Relaxed structures from a DFT study of N on Si's site at the Si core of the basal 90° Shockley partial in SiC (P63mc)

They can include metastable forms and reference structures, such as a clean host or a free molecule. Learned potentials proposed many of the starting structures, and made any amorphous part.

The defect in the dipole's cell (C448NSi447, charge +1), relaxed in r2SCAN:
896
Lattice="19.5304 -20.1947 -1.4829 17.7455 20.1947 1.5496 0 0 12.3107" pbc="T T T"
C 7.006 -2.982 -0.08
Si 5.329 -2.254 -0.097
C 19.121 -17.961 -0.011
Si 20.918 -17.339 -0.018
C 15.71 -15.409 0.007
C 20.994 -15.446 0.001
Si 17.483 -14.787 0.009
Si 22.786 -14.824 0.004
C 17.508 -12.899 0.023
C 22.819 -12.92 0.027
Si 15.745 -12.268 0.026
Si 21.048 -12.283 0.027
Si 26.392 -12.315 0.048
C 10.43 -10.424 0.025
C 15.737 -10.393 0.039
C 21.052 -10.389 0.043
Si 13.963 -9.779 0.038
Si 19.272 -9.757 0.044
Si 24.616 -9.753 0.049
C 8.646 -7.958 0.007
Si 10.417 -7.36 0.039
C 31.787 -5.279 0.024
Si 6.931 -4.855 -0.029
C 33.689 -2.755 0.003
C 28.113 -2.675 0.045
Si 31.918 -2.067 -0.032
C 26.398 -10.398 0.053
C 13.938 -7.902 0.054
C 19.245 -7.863 0.06
C 24.606 -7.838 0.06
C 29.966 -7.818 0.051
Si 15.692 -7.258 0.062
Si 21.016 -7.232 0.063
Si 26.387 -7.191 0.062
C 10.408 -5.511 0.064
C 15.639 -5.375 0.084
C 20.96 -5.341 0.079
C 26.363 -5.275 0.073
Si 12.134 -4.82 0.085
Si 17.386 -4.727 0.086
Si 22.728 -4.699 0.083
Si 28.152 -4.612 0.052
C 12.08 -2.934 0.132
C 17.273 -2.835 0.105
C 22.615 -2.805 0.104
Si 15.477 -2.218 0.119
Si 20.788 -2.191 0.103
Si 26.228 -2.112 0.118
C 15.255 -0.332 0.146
C 20.585 -0.307 0.119
Si 18.774 0.323 0.117
Si 24.117 0.367 0.136
Si 10.316 -2.409 0.158
C 26.006 -0.227 0.199
Si 13.428 0.28 0.196
C 9.895 -0.575 0.456
C 8.306 -0.56 1.106
C 29.747 -0.2 1.263
Si 7.886 -2.393 1.446
C 2.928 -0.316 1.428
Si 4.76 0.293 1.376
C 4.943 2.184 1.439
Si 6.784 2.768 1.444
Si 18.266 -17.322 1.531
C 23.663 -15.471 1.539
C 18.341 -15.434 1.544
Si 14.849 -14.766 1.548
Si 20.123 -14.806 1.544
Si 7.764 -7.355 1.54
C 7.775 -5.498 1.524
C 4.43 -2.875 1.454
C 31.004 -2.736 1.544
Si 2.707 -2.212 1.461
Si 34.652 -2.168 1.544
Si 29.218 -2.066 1.488
C 34.873 -0.274 1.518
Si 36.691 0.344 1.523
Si 31.506 0.428 1.492
C 31.63 2.305 1.544
Si 33.405 2.908 1.547
Si 28.21 2.99 1.514
C 6.825 4.677 1.498
C 28.205 4.841 1.53
Si 10.428 10.442 1.545
C 15.792 12.326 1.534
C 21.097 12.283 1.538
Si 17.579 12.94 1.533
Si 22.869 12.884 1.538
Si 12.229 12.995 1.528
C 17.633 14.835 1.513
C 22.903 14.762 1.516
Si 14.072 15.522 1.511
Si 19.428 15.456 1.508
C 19.544 17.354 1.479
Si 17.803 18.005 1.484
C 14.864 -12.889 1.561
C 20.157 -12.909 1.562
C 25.491 -12.945 1.58
Si 13.097 -12.272 1.561
Si 18.39 -12.276 1.566
Si 23.716 -12.295 1.572
C 13.088 -10.408 1.573
C 18.389 -10.391 1.58
C 23.724 -10.391 1.585
Si 11.312 -9.811 1.568
Si 16.614 -9.761 1.582
Si 21.941 -9.755 1.585
Si 27.29 -9.749 1.594
C 11.299 -7.95 1.579
C 16.584 -7.874 1.598
C 21.922 -7.852 1.6
C 27.292 -7.82 1.598
Si 13.05 -7.299 1.595
Si 18.347 -7.242 1.602
Si 23.7 -7.214 1.602
Si 29.076 -7.175 1.593
C 13.014 -5.426 1.62
C 18.289 -5.355 1.62
C 23.656 -5.315 1.617
C 29.09 -5.241 1.582
Si 9.538 -4.92 1.604
Si 14.747 -4.752 1.627
Si 20.046 -4.715 1.622
Si 25.432 -4.655 1.619
Si 30.92 -4.647 1.572
C 19.929 -2.823 1.638
C 25.341 -2.752 1.646
Si 18.121 -2.202 1.644
Si 23.486 -2.166 1.643
Si 21.445 0.336 1.647
C 15.943 2.204 1.644
C 21.269 2.226 1.624
C 26.476 2.366 1.61
Si 12.307 2.772 1.647
Si 17.706 2.839 1.629
Si 23.009 2.868 1.617
C 12.241 4.676 1.604
C 17.619 4.729 1.604
C 22.935 4.751 1.592
Si 8.632 5.288 1.563
Si 14.024 5.336 1.601
Si 19.384 5.366 1.597
Si 24.68 5.41 1.575
Si 29.964 5.45 1.555
C 8.639 7.221 1.557
C 13.994 7.247 1.578
C 19.342 7.259 1.578
C 24.652 7.283 1.568
C 29.962 7.314 1.567
Si 12.206 7.87 1.57
Si 17.56 7.885 1.576
Si 22.875 7.887 1.572
Si 28.185 7.914 1.563
C 12.206 9.787 1.552
C 17.548 9.779 1.558
C 22.859 9.76 1.561
Si 15.774 10.419 1.553
Si 21.09 10.395 1.556
Si 26.398 10.374 1.565
C 9.553 -3.09 1.669
C 14.647 -2.859 1.657
Si 12.864 -2.26 1.68
C 17.922 -0.316 1.656
C 23.273 -0.284 1.665
Si 16.107 0.311 1.674
C 10.513 2.086 1.65
C 12.576 -0.377 1.762
Si 26.696 0.523 1.829
Si 10.705 0.186 1.894
Si 7.492 0.206 2.754
Si 28.884 0.543 2.766
C 5.615 -0.361 2.886
Si 6.93 -4.855 3.049
C 7.005 -2.981 2.998
Si 5.327 -2.254 2.982
C 32.274 -0.257 3.032
Si 2.071 0.325 2.977
C 7.688 2.105 2.973
C 2.248 2.215 2.999
C 29.046 2.383 3.036
Si 4.064 2.827 2.987
Si 5.937 5.332 3.039
C 14.958 14.864 3.049
Si 22.065 15.421 3.046
Si 16.767 15.476 3.048
C 16.877 17.376 3.025
C 19.111 -17.964 3.068
Si 20.911 -17.341 3.06
C 15.7 -15.419 3.082
C 20.991 -15.449 3.079
Si 17.474 -14.794 3.085
Si 22.784 -14.826 3.082
C 17.505 -12.904 3.1
C 22.818 -12.921 3.105
Si 15.742 -12.271 3.103
Si 21.046 -12.284 3.105
Si 26.392 -12.315 3.126
C 10.429 -10.424 3.103
C 15.736 -10.395 3.117
C 21.052 -10.39 3.121
C 26.399 -10.397 3.13
Si 13.962 -9.781 3.117
Si 19.272 -9.757 3.122
Si 24.619 -9.749 3.127
C 8.645 -7.959 3.084
C 13.937 -7.903 3.132
C 19.246 -7.863 3.138
C 24.612 -7.832 3.138
C 29.97 -7.823 3.132
Si 10.417 -7.361 3.117
Si 15.692 -7.258 3.14
Si 21.017 -7.231 3.141
Si 26.395 -7.181 3.138
C 10.408 -5.512 3.142
C 26.379 -5.256 3.146
C 31.804 -5.303 3.115
Si 28.175 -4.578 3.11
C 33.73 -2.8 3.091
C 28.175 -2.589 3.07
Si 31.968 -2.147 3.083
Si 34.062 0.364 3.068
C 34.228 2.25 3.082
Si 9.549 2.693 3.142
Si 25.593 2.956 3.145
Si 30.793 2.957 3.08
C 9.532 4.628 3.12
C 14.939 4.714 3.145
C 20.284 4.736 3.137
C 25.563 4.816 3.118
C 30.829 4.821 3.091
Si 11.325 5.3 3.133
Si 16.713 5.358 3.138
Si 22.039 5.377 3.129
Si 27.316 5.449 3.083
C 11.314 7.225 3.111
C 16.673 7.258 3.117
C 22.001 7.263 3.113
C 27.305 7.31 3.098
Si 9.533 7.867 3.096
Si 14.886 7.881 3.114
Si 20.223 7.884 3.113
Si 25.526 7.901 3.105
C 9.537 9.792 3.084
C 14.88 9.784 3.095
C 20.207 9.768 3.098
C 25.513 9.763 3.103
Si 13.102 10.428 3.088
Si 18.437 10.409 3.093
Si 23.739 10.38 3.097
C 13.117 12.348 3.07
C 18.452 12.306 3.075
C 23.737 12.254 3.082
Si 20.231 12.92 3.072
Si 14.911 12.961 3.068
C 20.281 14.81 3.051
C 15.639 -5.375 3.161
C 20.961 -5.34 3.157
Si 12.134 -4.82 3.163
Si 17.386 -4.727 3.163
Si 22.728 -4.696 3.158
C 12.08 -2.935 3.209
C 17.272 -2.835 3.182
C 22.614 -2.802 3.175
Si 10.316 -2.409 3.236
Si 15.477 -2.218 3.196
Si 20.788 -2.189 3.176
Si 26.224 -2.081 3.182
C 15.255 -0.332 3.223
C 20.59 -0.305 3.182
Si 18.776 0.324 3.187
Si 24.07 0.365 3.231
C 13.249 2.173 3.197
C 18.614 2.216 3.169
C 23.888 2.253 3.162
Si 15.023 2.821 3.178
Si 20.366 2.85 3.159
C 25.872 -0.223 3.317
Si 13.428 0.28 3.273
C 9.895 -0.575 3.534
C 8.307 -0.561 4.183
C 29.632 -0.196 4.378
C 4.426 -2.875 4.533
Si 7.886 -2.393 4.523
Si 2.702 -2.212 4.541
C 2.92 -0.316 4.508
Si 4.756 0.293 4.454
C 4.942 2.183 4.517
Si 6.783 2.767 4.522
C 17.996 19.898 4.548
Si 18.254 -17.325 4.607
C 23.662 -15.471 4.617
C 18.335 -15.436 4.621
Si 14.842 -14.774 4.623
Si 20.119 -14.808 4.621
C 14.862 -12.895 4.638
C 20.155 -12.911 4.64
Si 13.096 -12.278 4.641
Si 18.388 -12.279 4.642
Si 23.716 -12.295 4.648
Si 11.312 -9.813 4.646
Si 7.764 -7.355 4.618
C 7.775 -5.499 4.602
C 30.994 -2.748 4.633
Si 34.658 -2.177 4.632
Si 29.205 -2.052 4.579
C 34.871 -0.282 4.619
Si 36.68 0.341 4.611
Si 31.412 0.393 4.559
C 31.604 2.276 4.608
Si 33.377 2.892 4.619
Si 28.182 3.006 4.596
C 6.825 4.676 4.576
C 28.194 4.854 4.617
Si 8.632 5.288 4.641
Si 29.958 5.45 4.632
C 8.639 7.221 4.634
C 24.65 7.294 4.647
C 29.961 7.315 4.647
Si 12.207 7.87 4.648
Si 22.873 7.89 4.65
Si 28.185 7.914 4.642
C 12.207 9.787 4.63
C 17.549 9.778 4.636
C 22.857 9.762 4.638
Si 10.429 10.44 4.623
Si 15.774 10.418 4.631
Si 21.088 10.397 4.634
Si 26.397 10.373 4.643
C 15.791 12.324 4.612
C 21.095 12.284 4.616
Si 17.578 12.939 4.611
Si 22.868 12.885 4.616
Si 12.235 12.984 4.612
C 17.632 14.834 4.592
C 22.902 14.762 4.594
Si 14.092 15.496 4.594
Si 19.426 15.456 4.586
C 19.542 17.354 4.557
Si 17.798 18.001 4.564
C 25.491 -12.946 4.657
C 13.088 -10.413 4.652
C 18.388 -10.392 4.657
C 23.725 -10.39 4.662
Si 16.613 -9.763 4.659
Si 21.942 -9.754 4.662
Si 27.29 -9.749 4.671
C 11.299 -7.951 4.657
C 16.584 -7.875 4.676
C 21.923 -7.851 4.676
C 27.292 -7.819 4.675
Si 13.05 -7.3 4.672
Si 18.347 -7.242 4.679
Si 23.701 -7.213 4.679
Si 29.074 -7.171 4.667
C 13.014 -5.426 4.698
C 18.288 -5.355 4.697
C 23.658 -5.313 4.692
C 29.086 -5.23 4.653
Si 9.538 -4.92 4.682
Si 14.747 -4.752 4.705
Si 20.045 -4.714 4.698
Si 25.436 -4.652 4.691
Si 30.916 -4.652 4.654
C 9.553 -3.09 4.746
C 14.648 -2.859 4.734
C 19.927 -2.821 4.713
C 25.344 -2.752 4.712
Si 18.12 -2.2 4.72
Si 23.477 -2.162 4.716
C 17.923 -0.315 4.729
C 23.218 -0.283 4.748
Si 16.108 0.311 4.75
Si 21.418 0.337 4.727
C 10.514 2.086 4.728
C 15.943 2.205 4.721
C 21.257 2.228 4.702
C 26.446 2.379 4.691
Si 12.307 2.772 4.724
Si 17.706 2.839 4.706
Si 22.994 2.873 4.695
C 12.241 4.676 4.681
C 17.62 4.729 4.681
C 22.931 4.756 4.671
Si 14.025 5.336 4.678
Si 19.385 5.366 4.674
Si 24.673 5.426 4.656
C 13.995 7.247 4.656
C 19.343 7.259 4.655
Si 17.561 7.885 4.653
Si 12.864 -2.26 4.758
C 12.577 -0.376 4.84
Si 26.623 0.533 4.917
Si 10.706 0.186 4.971
Si 7.493 0.206 5.83
Si 28.821 0.533 5.89
C 5.617 -0.361 5.962
C 19.106 -17.963 6.143
Si 20.91 -17.342 6.135
Si 6.93 -4.856 6.126
C 7.005 -2.982 6.075
C 28.154 -2.602 6.148
Si 5.328 -2.255 6.059
Si 2.065 0.324 6.059
C 7.689 2.104 6.05
C 2.244 2.215 6.076
C 29.021 2.378 6.12
Si 4.062 2.826 6.065
Si 30.776 2.942 6.146
Si 5.936 5.332 6.117
C 20.279 14.811 6.13
C 14.964 14.854 6.138
Si 22.063 15.422 6.125
Si 16.768 15.473 6.131
C 16.882 17.372 6.111
C 15.696 -15.422 6.16
C 20.99 -15.449 6.156
Si 17.472 -14.795 6.162
Si 22.784 -14.826 6.159
C 17.503 -12.905 6.178
C 22.818 -12.921 6.182
Si 15.74 -12.276 6.18
Si 21.046 -12.284 6.181
Si 26.392 -12.315 6.203
C 10.431 -10.428 6.182
C 15.736 -10.398 6.195
C 21.051 -10.39 6.197
C 26.398 -10.397 6.207
Si 13.962 -9.781 6.194
Si 19.272 -9.758 6.199
Si 24.618 -9.75 6.204
C 8.646 -7.959 6.162
C 13.938 -7.903 6.209
C 19.245 -7.863 6.215
C 24.61 -7.833 6.215
C 29.968 -7.822 6.207
Si 10.418 -7.361 6.195
Si 15.692 -7.258 6.217
Si 21.016 -7.232 6.217
Si 26.393 -7.184 6.215
C 10.408 -5.512 6.219
C 15.639 -5.375 6.239
C 20.959 -5.341 6.233
C 26.373 -5.262 6.222
C 31.798 -5.299 6.2
Si 12.134 -4.82 6.24
Si 17.386 -4.726 6.24
Si 22.725 -4.698 6.234
Si 28.166 -4.581 6.186
C 22.606 -2.804 6.248
C 33.715 -2.796 6.175
Si 31.948 -2.14 6.179
C 32.209 -0.25 6.162
Si 34.015 0.363 6.153
C 18.61 2.217 6.248
C 34.21 2.248 6.158
C 23.868 2.256 6.24
Si 9.549 2.693 6.219
Si 20.362 2.851 6.24
Si 25.567 2.974 6.22
C 9.533 4.628 6.198
C 14.94 4.714 6.223
C 20.283 4.737 6.217
C 25.554 4.829 6.196
C 30.823 4.809 6.168
Si 11.325 5.3 6.211
Si 16.714 5.357 6.216
Si 22.038 5.379 6.209
Si 27.31 5.456 6.166
C 11.314 7.226 6.189
C 16.674 7.257 6.195
C 22.001 7.264 6.193
C 27.303 7.315 6.179
Si 9.533 7.867 6.174
Si 14.887 7.88 6.192
Si 20.223 7.884 6.191
Si 25.525 7.903 6.187
C 9.537 9.791 6.162
C 14.881 9.783 6.174
C 20.207 9.769 6.176
C 25.512 9.764 6.183
Si 13.103 10.426 6.168
Si 18.436 10.409 6.172
Si 23.738 10.381 6.176
C 13.12 12.342 6.155
C 18.45 12.307 6.154
C 23.737 12.254 6.159
Si 20.229 12.921 6.151
Si 14.913 12.956 6.152
C 12.08 -2.935 6.287
C 17.274 -2.833 6.26
Si 10.316 -2.409 6.314
Si 15.478 -2.217 6.274
Si 20.782 -2.188 6.252
Si 26.203 -2.088 6.254
C 15.257 -0.332 6.3
C 20.571 -0.304 6.264
Si 18.768 0.324 6.267
Si 24.02 0.364 6.302
C 13.249 2.173 6.275
Si 15.024 2.821 6.256
C 25.803 -0.234 6.38
Si 13.429 0.28 6.35
C 9.895 -0.575 6.611
C 8.307 -0.56 7.26
C 29.589 -0.217 7.507
Si 4.76 0.293 7.529
C 4.429 -2.876 7.61
Si 7.886 -2.393 7.6
Si 2.706 -2.212 7.617
C 2.929 -0.317 7.581
C 4.943 2.184 7.593
Si 6.784 2.767 7.599
C 19.538 17.355 7.639
Si 17.792 18.002 7.648
C 17.983 19.898 7.636
Si 18.266 -17.319 7.683
C 23.664 -15.47 7.693
C 18.338 -15.433 7.698
Si 14.843 -14.782 7.703
Si 20.122 -14.805 7.698
C 14.86 -12.901 7.717
C 20.156 -12.909 7.717
C 25.491 -12.945 7.734
Si 13.097 -12.276 7.717
Si 18.389 -12.279 7.719
Si 23.716 -12.296 7.725
C 13.089 -10.412 7.729
C 18.389 -10.392 7.735
C 23.723 -10.391 7.738
Si 11.313 -9.812 7.724
Si 16.614 -9.762 7.735
Si 21.94 -9.756 7.739
Si 27.289 -9.75 7.749
C 11.3 -7.951 7.734
Si 7.765 -7.355 7.695
Si 13.05 -7.299 7.75
Si 29.073 -7.174 7.741
C 7.776 -5.499 7.679
C 29.082 -5.24 7.727
Si 30.908 -4.64 7.74
C 30.975 -2.725 7.733
Si 34.628 -2.165 7.719
Si 29.172 -2.074 7.666
C 34.81 -0.271 7.719
Si 36.659 0.345 7.697
Si 31.35 0.419 7.701
C 31.595 2.28 7.686
Si 33.372 2.892 7.696
Si 28.169 3.008 7.669
C 6.825 4.676 7.653
C 28.191 4.852 7.699
Si 8.632 5.288 7.718
Si 24.673 5.418 7.743
Si 29.962 5.427 7.716
C 8.639 7.221 7.712
C 13.995 7.247 7.733
C 19.342 7.259 7.733
C 24.65 7.289 7.731
C 29.964 7.299 7.73
Si 12.207 7.871 7.727
Si 17.56 7.885 7.731
Si 22.873 7.889 7.73
Si 28.186 7.908 7.723
C 12.207 9.788 7.71
C 17.548 9.778 7.714
C 22.857 9.761 7.717
Si 10.428 10.441 7.7
Si 15.773 10.418 7.711
Si 21.089 10.396 7.712
Si 26.398 10.372 7.721
C 15.79 12.325 7.697
C 21.096 12.284 7.693
Si 17.577 12.941 7.692
Si 22.869 12.885 7.693
Si 12.233 12.987 7.693
C 17.63 14.836 7.676
C 22.903 14.762 7.671
Si 14.085 15.499 7.674
Si 19.425 15.457 7.666
C 16.585 -7.874 7.753
C 21.92 -7.854 7.753
C 27.29 -7.821 7.752
Si 18.347 -7.241 7.757
Si 23.696 -7.217 7.756
C 13.015 -5.426 7.775
C 18.289 -5.354 7.775
C 23.648 -5.32 7.768
Si 9.538 -4.92 7.759
Si 14.747 -4.751 7.782
Si 20.046 -4.714 7.776
Si 25.423 -4.665 7.763
C 9.553 -3.09 7.824
C 14.648 -2.858 7.812
C 19.93 -2.82 7.794
C 25.312 -2.769 7.774
Si 12.864 -2.26 7.835
Si 18.121 -2.2 7.8
Si 23.46 -2.165 7.789
C 17.923 -0.314 7.812
C 23.191 -0.286 7.827
Si 16.108 0.311 7.83
Si 21.404 0.336 7.808
C 10.514 2.086 7.805
C 15.943 2.205 7.8
C 21.254 2.228 7.784
C 26.422 2.399 7.752
Si 12.308 2.772 7.802
Si 17.706 2.839 7.786
Si 22.993 2.873 7.779
C 12.241 4.676 7.759
C 17.62 4.729 7.76
C 22.93 4.755 7.753
Si 14.025 5.336 7.756
Si 19.385 5.366 7.753
C 12.578 -0.376 7.917
Si 26.547 0.546 7.929
Si 10.706 0.186 8.049
Si 7.493 0.206 8.908
Si 28.666 0.547 8.902
C 5.618 -0.361 9.039
Si 5.329 -2.254 9.136
Si 2.076 0.325 9.127
C 7.689 2.105 9.128
C 2.249 2.216 9.15
Si 4.064 2.828 9.14
C 19.121 -17.957 9.218
Si 20.919 -17.338 9.211
C 15.699 -15.422 9.242
C 20.994 -15.445 9.233
Si 17.48 -14.793 9.24
Si 22.787 -14.824 9.236
C 8.646 -7.958 9.24
Si 6.931 -4.855 9.203
C 7.007 -2.982 9.152
C 28.086 -2.675 9.191
C 34.223 2.264 9.236
C 29.024 2.352 9.188
Si 30.786 2.884 9.24
Si 5.937 5.333 9.194
Si 27.311 5.448 9.249
C 9.536 9.792 9.24
Si 13.101 10.43 9.248
Si 18.437 10.409 9.25
C 18.452 12.306 9.232
C 23.737 12.254 9.237
C 13.115 12.351 9.238
Si 20.231 12.92 9.229
Si 14.909 12.964 9.235
C 20.281 14.81 9.208
C 14.953 14.869 9.224
Si 22.065 15.421 9.202
Si 16.761 15.48 9.212
C 16.862 17.383 9.195
C 17.504 -12.904 9.256
C 22.819 -12.92 9.259
Si 15.743 -12.271 9.255
Si 21.048 -12.283 9.259
Si 26.391 -12.315 9.28
C 10.43 -10.425 9.259
C 15.737 -10.396 9.27
C 21.052 -10.39 9.275
C 26.397 -10.398 9.284
Si 13.963 -9.779 9.27
Si 19.272 -9.758 9.276
Si 24.615 -9.754 9.282
C 13.938 -7.902 9.287
C 19.245 -7.863 9.293
C 24.604 -7.84 9.292
C 29.965 -7.818 9.286
Si 10.418 -7.36 9.272
Si 15.693 -7.257 9.294
Si 21.016 -7.232 9.295
Si 26.384 -7.192 9.293
C 10.408 -5.511 9.296
C 15.64 -5.375 9.317
C 20.96 -5.341 9.312
C 26.355 -5.278 9.297
C 31.781 -5.275 9.289
Si 12.134 -4.82 9.318
Si 17.387 -4.726 9.318
Si 22.727 -4.699 9.314
Si 28.141 -4.61 9.251
C 17.274 -2.834 9.338
C 22.613 -2.804 9.335
C 33.664 -2.747 9.267
Si 20.786 -2.189 9.336
Si 26.167 -2.113 9.303
Si 31.87 -2.071 9.317
Si 33.993 0.396 9.28
C 18.611 2.216 9.329
C 23.878 2.25 9.323
Si 9.549 2.693 9.297
Si 15.023 2.821 9.335
Si 20.363 2.85 9.321
Si 25.591 2.943 9.309
C 9.533 4.628 9.275
C 14.94 4.714 9.301
C 20.282 4.736 9.296
C 25.561 4.808 9.288
C 30.831 4.769 9.267
Si 11.325 5.3 9.289
Si 16.713 5.357 9.294
Si 22.037 5.377 9.29
C 11.314 7.226 9.267
C 16.673 7.258 9.273
C 22 7.263 9.272
C 27.302 7.309 9.26
Si 9.533 7.867 9.252
Si 14.886 7.881 9.27
Si 20.222 7.884 9.27
Si 25.525 7.902 9.266
C 14.879 9.785 9.252
C 20.207 9.768 9.253
C 25.513 9.763 9.261
Si 23.739 10.38 9.253
C 12.08 -2.934 9.364
Si 10.317 -2.409 9.391
Si 15.478 -2.217 9.352
C 15.256 -0.332 9.379
C 20.579 -0.304 9.354
C 25.772 -0.256 9.414
C 32.083 -0.125 9.446
Si 13.428 0.28 9.429
Si 18.771 0.324 9.351
Si 24.015 0.357 9.371
C 13.249 2.173 9.353
C 9.895 -0.575 9.689
C 8.307 -0.56 10.338
C 28.518 -0.217 10.623
Si 4.761 0.293 10.607
C 4.43 -2.875 10.687
Si 7.886 -2.393 10.678
Si 2.708 -2.211 10.694
C 2.929 -0.316 10.658
C 4.943 2.184 10.671
Si 6.784 2.768 10.676
Si 28.204 2.987 10.741
C 6.825 4.677 10.731
C 17.632 14.837 10.75
C 22.904 14.762 10.749
Si 19.427 15.456 10.742
C 19.542 17.355 10.713
Si 17.799 18.005 10.721
C 18.006 19.9 10.697
Si 18.284 -17.311 10.764
C 23.664 -15.47 10.771
C 18.347 -15.427 10.776
Si 14.86 -14.759 10.782
Si 20.127 -14.802 10.776
C 14.867 -12.886 10.794
C 20.158 -12.907 10.795
C 25.492 -12.945 10.813
Si 13.098 -12.272 10.792
Si 18.391 -12.276 10.797
Si 23.716 -12.296 10.804
C 13.089 -10.409 10.805
C 18.389 -10.391 10.812
C 23.723 -10.392 10.817
Si 11.313 -9.811 10.801
Si 16.614 -9.762 10.813
Si 21.941 -9.756 10.817
Si 27.288 -9.751 10.827
C 11.3 -7.95 10.812
C 16.584 -7.874 10.83
C 21.921 -7.853 10.832
C 27.286 -7.823 10.83
Si 7.765 -7.355 10.773
Si 13.05 -7.299 10.827
Si 18.347 -7.242 10.835
Si 23.698 -7.217 10.834
Si 29.067 -7.173 10.822
C 7.776 -5.498 10.757
C 23.653 -5.318 10.849
C 29.058 -5.236 10.809
Si 9.538 -4.92 10.837
Si 25.43 -4.662 10.85
Si 30.861 -4.608 10.813
C 30.842 -2.635 10.805
Si 34.655 -2.152 10.782
Si 28.922 -2.072 10.753
C 34.904 -0.265 10.755
Si 36.703 0.349 10.753
C 31.66 2.179 10.809
C 26.504 2.292 10.83
Si 33.419 2.893 10.782
C 12.241 4.676 10.837
C 17.619 4.729 10.838
C 22.932 4.752 10.831
C 28.197 4.836 10.777
Si 8.632 5.288 10.796
Si 14.024 5.336 10.834
Si 19.384 5.366 10.831
Si 24.675 5.415 10.82
Si 29.959 5.441 10.785
C 8.639 7.221 10.79
C 13.994 7.247 10.811
C 19.341 7.259 10.811
C 24.65 7.287 10.807
C 29.961 7.308 10.801
Si 12.206 7.87 10.804
Si 17.56 7.885 10.809
Si 22.874 7.888 10.807
Si 28.185 7.912 10.799
C 12.205 9.788 10.787
C 17.548 9.779 10.792
C 22.858 9.76 10.794
Si 10.428 10.442 10.778
Si 15.773 10.419 10.788
Si 21.089 10.396 10.789
Si 26.398 10.373 10.799
C 15.792 12.327 10.773
C 21.097 12.283 10.771
Si 17.579 12.941 10.768
Si 22.87 12.884 10.771
Si 12.227 12.998 10.775
Si 14.064 15.527 10.757
C 13.015 -5.426 10.853
C 18.289 -5.355 10.853
Si 14.747 -4.751 10.86
Si 20.047 -4.715 10.855
C 9.553 -3.09 10.901
C 14.648 -2.859 10.89
C 19.929 -2.822 10.873
C 25.341 -2.758 10.877
Si 12.864 -2.26 10.913
Si 18.121 -2.201 10.878
Si 23.479 -2.167 10.879
C 17.922 -0.315 10.892
C 23.236 -0.287 10.924
Si 16.107 0.311 10.909
Si 21.427 0.335 10.898
Si 26.687 0.404 10.896
N 31.501 0.601 10.943
C 10.513 2.086 10.883
C 15.943 2.204 10.878
C 21.262 2.226 10.864
Si 12.307 2.772 10.88
Si 17.706 2.839 10.864
Si 23.001 2.869 10.856
C 12.577 -0.376 10.995
Si 10.705 0.186 11.127
Si 29.465 0.59 11.93
Si 7.493 0.206 11.986
C 5.617 -0.36 12.118
C 32.266 -0.103 12.144
Si 2.079 0.326 12.208
C 7.689 2.105 12.206
C 2.25 2.217 12.229
C 29.096 2.361 12.246
Si 4.065 2.828 12.219
Si 34.089 0.397 12.272
C 34.253 2.27 12.318
Si 30.835 2.982 12.324
C 25.571 4.793 12.346
C 30.844 4.828 12.318
Si 5.937 5.333 12.272
Si 27.315 5.448 12.319
C 11.313 7.225 12.344
C 22 7.262 12.348
C 27.303 7.309 12.334
Si 9.533 7.867 12.329
Si 14.886 7.881 12.347
Si 20.222 7.883 12.347
Si 25.526 7.902 12.341
C 9.536 9.792 12.317
C 14.879 9.784 12.329
C 20.207 9.768 12.331
C 25.514 9.763 12.338
Si 13.102 10.429 12.323
Si 18.437 10.409 12.327
Si 23.739 10.38 12.331
C 13.118 12.348 12.308
C 18.453 12.306 12.308
C 23.738 12.254 12.314
Si 20.231 12.92 12.306
Si 14.91 12.967 12.306
C 20.282 14.81 12.284
C 14.955 14.876 12.29
Si 22.065 15.421 12.279
Si 16.765 15.48 12.284
C 16.875 17.379 12.263
C 13.249 2.173 12.431
C 18.614 2.216 12.406
C 23.903 2.249 12.392
Si 9.549 2.693 12.375
Si 15.023 2.821 12.412
Si 20.366 2.85 12.397
Si 25.618 2.922 12.368
C 9.532 4.628 12.353
C 14.939 4.714 12.378
C 20.283 4.736 12.373
Si 11.324 5.3 12.366
Si 16.713 5.358 12.372
Si 22.038 5.376 12.365
C 16.673 7.258 12.351
C 18.009 19.901 13.776
